First-principles data

formula; symmetry; system; functional; remark; result
GaBP2; R3m, no. 160; uniaxial strain ∥ [0001]: +1%; GW (G₀W₀@PBE); -; calculated band gap 1.02 eV
HfCo6Ge3Si3; P-6m2, no. 187; uniaxial strain ∥ [11-20]: -1.5%; PBEsol; -; "density of states within about 0.4 eV of the Fermi level 0.670 states/eV per atom; energy relative to the unstrained cell 2.858 meV/atom; uniaxial stress, positive in tension -4.846 GPa"
AcN; P63mc; +1.5% biaxial strain in the (0001) plane; TPSS; -; "energy relative to the unstrained cell 2.262 meV/atom; mean in-plane stress, positive in tension 0.968 GPa"
TiGeO4; Cmmm, no. 65; under 7.5 GPa; PBEsol; -; "lattice constant a 6.323 Å; lattice constant b 6.351 Å; lattice constant c 2.876 Å; density 5.305 g/cm³; mean distance to the nearest neighbour 1.893 Å; shortest distance from O to its first shell of neighbours 1.885 Å"
MgV2O4; I41/amd; +1% biaxial strain in the (001) plane, other dimensions held; PBEsol; -; magnetic moment 0.00 μB/atom
In2SbAlN4; I-4, no. 82; cell parameters taken from In2GaAlN4; PBE; -; density of states within about 0.2 eV of the Fermi level 0.163 states/eV per atom
In3Al2Sb5; Imm2, no. 44; -; PBEsol; -; calculated band gap 0.31 eV
rubidium dichromate; C2/c, no. 15; uniaxial strain ∥ [010]: -3%; LDA; doubtful; electron effective mass 7.67 m_e
SnGeSe2; -; sheet, both in-plane lattice constants changed by +2%; PBEsol+SOC; -; hole mass (harmonic mean over directions) 0.205 m_e
WZr3Si2Ge2; Pm, no. 6; -; vdW-DF-cx; -; density of states within about 0.2 eV of the Fermi level 0.530 states/eV per atom
CuAgBrI; R3m, no. 160; -; MACE-MPA-0 (machine-learned potential); -; lowest optical phonon at the zone centre (negative if imaginary) 28.76 cm⁻¹
CsMnPtF5; Imma, no. 74; -; PBE+U; -; volume 18.3 Å³/atom
MgPbS2; Pmmn, no. 59; -; PBEsol; without LO-TO splitting; highest zone-center phonon 272 cm-1
TaVN2; P-6m2, no. 187; -; PET-OMat-S (machine-learned potential); -; "elastic constant C44 190.2 GPa; Poisson's ratio (Hill average) 0.217; longitudinal speed of sound in a polycrystal 7.518 km/s; transverse speed of sound in a polycrystal 4.519 km/s; elastic Debye temperature 694.5 K"
HgZnPI; Pmm2, no. 25; biaxial ε∥ = -2%, (001) plane; mBJ; -; calculated smallest direct gap 2.020 eV
BaSrZn2O2S2; Amm2, no. 38; biaxial ε∥ = -2.25%, (001) plane; r2SCAN+rVV10; -; electron effective mass 0.44 m_e